{"formula": "AgInZr", "sg": "P6₃/mmc", "xc": "r2SCAN", "unscreened Drude plasma frequency ħω_p [eV]": 4.47, "lowest unscreened intraband plasma energy over electric-field directions [eV]": 2.76, "lowest plasmon excitation energy [eV]": 13.22, "localized surface plasmon resonance quality factor −ε1/ε2 at 633 nm": 0.15, "total solar absorptance of an opaque surface [%]": 45, "visible transmittance T_vis at a film thickness of 10 nm [%]": 31}
{"formula": "B₂Ru₅ScY₂", "sg": "P4/mbm", "xc": "r2SCAN", "unscreened Drude plasma frequency ħω_p [eV]": 3.72, "lowest unscreened intraband plasma energy over electric-field directions [eV]": 2.67, "lowest plasmon excitation energy [eV]": 12.92, "localized surface plasmon resonance quality factor −ε1/ε2 at 633 nm": 0.28, "total solar absorptance of an opaque surface [%]": 39, "visible transmittance T_vis at a film thickness of 10 nm [%]": 38}
{"formula": "ordered Sr₀.₂₅Ca₀.₇₅Ag", "sg": "P4/mmm", "xc": "r2SCAN", "unscreened Drude plasma frequency ħω_p [eV]": 5.70, "lowest unscreened intraband plasma energy over electric-field directions [eV]": 5.60, "lowest plasmon excitation energy [eV]": 7.13, "localized surface plasmon resonance quality factor −ε1/ε2 at 633 nm": 0.47, "total solar absorptance of an opaque surface [%]": 32, "visible transmittance T_vis at a film thickness of 10 nm [%]": 45}
{"formula": "Pd₈Sc₂Si", "sg": "Immm", "xc": "r2SCAN", "unscreened Drude plasma frequency ħω_p [eV]": 3.81, "lowest unscreened intraband plasma energy over electric-field directions [eV]": 3.31, "total solar absorptance of an opaque surface [%]": 44, "visible transmittance T_vis at a film thickness of 10 nm [%]": 21, "energy width ΔE of the hyperbolic window [eV]": 0.00, "average interband contribution to Im(ε) in the 800–2500 nm range": 29}
{"formula": "Cu2AgAl2", "sg": "P4/mbm", "xc": "r2SCAN", "unscreened Drude plasma frequency ħω_p [eV]": 5.67, "lowest unscreened intraband plasma energy over electric-field directions [eV]": 5.42, "lowest plasmon excitation energy [eV]": 15.71, "localized surface plasmon resonance quality factor −ε1/ε2 at 633 nm": 0.52, "total solar absorptance of an opaque surface [%]": 29, "visible transmittance T_vis at a film thickness of 10 nm [%]": 12}
{"formula": "BaLa₂Zn₃", "sg": "P4/mmm", "xc": "r2SCAN", "unscreened Drude plasma frequency ħω_p [eV]": 3.82, "lowest unscreened intraband plasma energy over electric-field directions [eV]": 3.55, "lowest plasmon excitation energy [eV]": 9.48, "localized surface plasmon resonance quality factor −ε1/ε2 at 633 nm": 0.31, "total solar absorptance of an opaque surface [%]": 37, "visible transmittance T_vis at a film thickness of 10 nm [%]": 25}
{"formula": "CuRh₂Ta", "sg": "P4/mmm", "xc": "r2SCAN", "unscreened Drude plasma frequency ħω_p [eV]": 3.40, "lowest unscreened intraband plasma energy over electric-field directions [eV]": 3.15, "lowest plasmon excitation energy [eV]": 14.20, "total solar absorptance of an opaque surface [%]": 42, "visible transmittance T_vis at a film thickness of 10 nm [%]": 10, "energy width ΔE of the hyperbolic window [eV]": 0.00}
{"formula": "Ca3Ga2Si3", "sg": "Cmcm", "xc": "r2SCAN", "unscreened Drude plasma frequency ħω_p [eV]": 2.87, "lowest unscreened intraband plasma energy over electric-field directions [eV]": 2.15, "lowest plasmon excitation energy [eV]": 13.76, "total solar absorptance of an opaque surface [%]": 53, "visible transmittance T_vis at a film thickness of 10 nm [%]": 29, "energy width ΔE of the hyperbolic window [eV]": 0.00}
{"formula": "Sr2Ni2Ag", "sg": "Immm", "xc": "r2SCAN", "unscreened Drude plasma frequency ħω_p [eV]": 3.59, "lowest unscreened intraband plasma energy over electric-field directions [eV]": 3.11, "lowest plasmon excitation energy [eV]": 7.16, "localized surface plasmon resonance quality factor −ε1/ε2 at 633 nm": 0.08, "total solar absorptance of an opaque surface [%]": 46, "visible transmittance T_vis at a film thickness of 10 nm [%]": 31}
{"formula": "AsPd₅Zr", "sg": "P4/mmm", "xc": "r2SCAN", "unscreened Drude plasma frequency ħω_p [eV]": 2.83, "total solar absorptance of an opaque surface [%]": 44, "visible transmittance T_vis at a film thickness of 10 nm [%]": 15, "energy width ΔE of the hyperbolic window [eV]": 0.00, "average interband contribution to Im(ε) in the 800–2500 nm range": 28}
{"formula": "NbWCr4", "sg": "F-43m", "xc": "r2SCAN", "unscreened Drude plasma frequency ħω_p [eV]": 3.69, "lowest plasmon excitation energy [eV]": 10.55, "total solar absorptance of an opaque surface [%]": 38, "visible transmittance T_vis at a film thickness of 10 nm [%]": 9, "average interband contribution to Im(ε) in the 800–2500 nm range": 42}
{"formula": "Sr6PdAg5", "sg": "Cmmm", "xc": "r2SCAN", "unscreened Drude plasma frequency ħω_p [eV]": 5.12, "lowest unscreened intraband plasma energy over electric-field directions [eV]": 5.02, "lowest plasmon excitation energy [eV]": 7.47, "localized surface plasmon resonance quality factor −ε1/ε2 at 633 nm": 0.00, "total solar absorptance of an opaque surface [%]": 41, "visible transmittance T_vis at a film thickness of 10 nm [%]": 37}
{"formula": "CIrLaN", "sg": "P4/nmm", "xc": "r2SCAN", "unscreened Drude plasma frequency ħω_p [eV]": 4.42, "lowest unscreened intraband plasma energy over electric-field directions [eV]": 4.24, "total solar absorptance of an opaque surface [%]": 60, "visible transmittance T_vis at a film thickness of 10 nm [%]": 49, "energy width ΔE of the hyperbolic window [eV]": 0.00, "average interband contribution to Im(ε) in the 800–2500 nm range": 4.8}
{"formula": "Hf3ZrPd12", "sg": "P4/mmm", "xc": "r2SCAN", "unscreened Drude plasma frequency ħω_p [eV]": 2.43, "lowest unscreened intraband plasma energy over electric-field directions [eV]": 2.23, "lowest plasmon excitation energy [eV]": 9.72, "total solar absorptance of an opaque surface [%]": 46, "visible transmittance T_vis at a film thickness of 10 nm [%]": 9, "energy width ΔE of the hyperbolic window [eV]": 0.00}
{"formula": "Cu₄Sr₃", "sg": "Cmcm", "xc": "r2SCAN", "unscreened Drude plasma frequency ħω_p [eV]": 2.94, "lowest unscreened intraband plasma energy over electric-field directions [eV]": 2.15, "lowest plasmon excitation energy [eV]": 6.94, "localized surface plasmon resonance quality factor −ε1/ε2 at 633 nm": 0.79, "total solar absorptance of an opaque surface [%]": 35, "visible transmittance T_vis at a film thickness of 10 nm [%]": 40}
{"formula": "Ge₄Na₃Pt₄", "sg": "I-43m", "xc": "r2SCAN", "unscreened Drude plasma frequency ħω_p [eV]": 3.65, "lowest plasmon excitation energy [eV]": 8.62, "total solar absorptance of an opaque surface [%]": 49, "visible transmittance T_vis at a film thickness of 10 nm [%]": 33, "average interband contribution to Im(ε) in the 800–2500 nm range": 22}
{"formula": "Ru₂ScTi", "sg": "P4/mmm", "xc": "r2SCAN", "unscreened Drude plasma frequency ħω_p [eV]": 6.16, "lowest unscreened intraband plasma energy over electric-field directions [eV]": 5.98, "lowest plasmon excitation energy [eV]": 11.23, "total solar absorptance of an opaque surface [%]": 42, "visible transmittance T_vis at a film thickness of 10 nm [%]": 14, "energy width ΔE of the hyperbolic window [eV]": 0.00}
{"formula": "AlAu₃Mg", "sg": "Pmmm", "xc": "r2SCAN", "unscreened Drude plasma frequency ħω_p [eV]": 7.23, "lowest unscreened intraband plasma energy over electric-field directions [eV]": 6.79, "lowest plasmon excitation energy [eV]": 14.71, "localized surface plasmon resonance quality factor −ε1/ε2 at 633 nm": 1.3, "total solar absorptance of an opaque surface [%]": 20, "visible transmittance T_vis at a film thickness of 10 nm [%]": 26}
{"formula": "Ag₂GaSc", "sg": "F-43m", "xc": "r2SCAN", "unscreened Drude plasma frequency ħω_p [eV]": 4.75, "lowest plasmon excitation energy [eV]": 12.04, "localized surface plasmon resonance quality factor −ε1/ε2 at 633 nm": 0.19, "total solar absorptance of an opaque surface [%]": 44, "visible transmittance T_vis at a film thickness of 10 nm [%]": 35, "average interband contribution to Im(ε) in the 800–2500 nm range": 26}
{"formula": "In₅Mg₅Sr₂", "sg": "Pmmm", "xc": "r2SCAN", "unscreened Drude plasma frequency ħω_p [eV]": 4.82, "lowest unscreened intraband plasma energy over electric-field directions [eV]": 4.51, "lowest plasmon excitation energy [eV]": 10.51, "localized surface plasmon resonance quality factor −ε1/ε2 at 633 nm": 0.75, "total solar absorptance of an opaque surface [%]": 28, "visible transmittance T_vis at a film thickness of 10 nm [%]": 24}
{"formula": "Bi₂GePd₈", "sg": "C2/m", "xc": "r2SCAN", "unscreened Drude plasma frequency ħω_p [eV]": 3.99, "lowest unscreened intraband plasma energy over electric-field directions [eV]": 3.37, "localized surface plasmon resonance quality factor −ε1/ε2 at 633 nm": 0.32, "total solar absorptance of an opaque surface [%]": 37, "visible transmittance T_vis at a film thickness of 10 nm [%]": 27, "energy width ΔE of the hyperbolic window [eV]": 0.00}
{"formula": "PdPt₂Rh", "sg": "P4/mmm", "xc": "r2SCAN", "unscreened Drude plasma frequency ħω_p [eV]": 7.51, "lowest unscreened intraband plasma energy over electric-field directions [eV]": 7.38, "localized surface plasmon resonance quality factor −ε1/ε2 at 633 nm": 0.90, "total solar absorptance of an opaque surface [%]": 21, "visible transmittance T_vis at a film thickness of 10 nm [%]": 15, "energy width ΔE of the hyperbolic window [eV]": 0.00}
{"formula": "Ir₅PdY₆", "sg": "Immm", "xc": "r2SCAN", "unscreened Drude plasma frequency ħω_p [eV]": 4.47, "lowest unscreened intraband plasma energy over electric-field directions [eV]": 3.48, "lowest plasmon excitation energy [eV]": 10.98, "localized surface plasmon resonance quality factor −ε1/ε2 at 633 nm": 0.75, "total solar absorptance of an opaque surface [%]": 37, "visible transmittance T_vis at a film thickness of 10 nm [%]": 45}
{"formula": "N₂Sn₂Sr₃", "sg": "P2₁/m", "xc": "r²SCAN+rVV10", "unscreened Drude plasma frequency ħω_p [eV]": 2.67, "lowest unscreened intraband plasma energy over electric-field directions [eV]": 0.46, "lowest plasmon excitation energy [eV]": 11.41, "total solar absorptance of an opaque surface [%]": 65, "visible transmittance T_vis at a film thickness of 10 nm [%]": 51, "energy width ΔE of the hyperbolic window [eV]": 1.03}